Computed values

cubic Nb$_4$Ga$_2$C [No. 227] was studied in r²SCAN, where its reflectance (450 nm) equals 51 %, its reflectance (550 nm) equals 51 %, its reflectance (633 nm) equals 57 % and its reflectance (650 nm) equals 57 %. Within r²SCAN, tetragonal Ba$_2$Au$_3$Sn$_4$Ge [No. 115] is found to have a shear modulus of 20.2 GPa, a Young's modulus of 54.5 GPa, a Poisson ratio of 0.35, a density of 8.85 g/cm³, a hydrostatic bulk modulus of 61.3 GPa and a universal anisotropy index of 0.18. Within r²SCAN, monoclinic Ca$_2$Ir$_2$ZnIn$_3$ [No. 8] is found to have a states at the Fermi level of 0.46 per eV per atom. C22H24N4NiO8 [P-1] was studied in r²SCAN+rVV10, where its magnetic moment equals 0.03 μB/atom. monoclinic PuBrF$_6$ [No. 12] was studied in r²SCAN+rVV10, where its electrons per atom (filled shells, Pu 6d) equals 1.2, its band centre from the valence band top (filled shells, Pu 6d) equals -4.54 eV, its electrons per atom (filled shells, Pu 5f) equals 4.5, its band centre from the valence band top (filled shells, Pu 5f) equals -2.15 eV, its electrons per atom (filled shells, Br 4p) equals 4.4 and its band centre from the valence band top (filled shells, Br 4p) equals -0.85 eV. Within r²SCAN, tetragonal Ti$_3$Ni$_{12}$Sb [No. 123] is found to have a states at the Fermi level per eV per atom of its element (Ti 3d) of 0.30, a states at the Fermi level per eV per atom of its element (Ni 3d) of 0.33, a states at the Fermi level per eV per atom of its element (Sb 5s) of 0.009 and a states at the Fermi level per eV per atom of its element (Sb 5p) of 0.86. tetragonal La$_2$TiRh$_3$As$_4$ [No. 115] was studied in r²SCAN, where its mean Bader basin volume (La) equals 21.3 Å³, its mean Bader basin volume (Ti) equals 11.9 Å³, its mean Bader basin volume (Rh) equals 19.3 Å³ and its mean Bader basin volume (As) equals 19.7 Å³. Ca2Pd2AgAu5 [P4/mbm] was studied in r²SCAN, where its permittivity at 633 nm (ε1) equals -5.2 and its permittivity at 633 nm (ε2) equals 10.